wurtzite AlN with 16.7% Zn and 16.7% Si on the cation sublattice, (0001)-oriented film at +3% biaxial strain, single Al$_{32}$Zn$_{8}$Si$_{8}$N$_{48}$ special quasirandom structure by DFT-LDA (remark: the same calculation in r2SCAN+rVV10 missed its lab check) => basal-plane high-frequency permittivity ε$_{∞}$,11, 3 ∥ c 4.86, out-of-plane optical dielectric constant (parallel to c) 5.00